According to hybrid DFT (HSE06), CsHg2GaTe4 (I222) has a formation energy from the elements of -0.5 eV/atom.

According to DFT-PBEsol, ordered Li0.5Na0.5BiTe2 (Imma, no. 74) (ordered Imma structure with 46% unlike-atom pairs) has a formation energy from the elements of -0.5 eV/atom.